{"compound": "monoclinic TiNbO4", "space_group": "No. 4", "method": "PBE", "mean bond length between the Ti site and its 7 nearest neighbours [Å]": 2.076}